{"compound": "KGaP2S7", "space_group": "C2", "method": "r2SCAN", "distance to the convex hull [meV atom⁻¹]": 28, "cohesion energy [eV per atom]": 3.45, "D_calc [g/cc]": 2.46}
{"compound": "Fe5Rh3", "space_group": "Cmmm", "method": "r2SCAN", "volume per atom [Å³/atom]": 13}
{"compound": "O6 Pb1 Tc2", "space_group": "R-3m", "method": "HSE06", "highest Tc on-site moment magnitude within atom-centered spheres [μB]": 0.93}
{"compound": "C1 Eu2 F2 N2", "space_group": "P-3m1", "method": "HSE06", "calculated VBM–CBM gap [eV]": 2.2}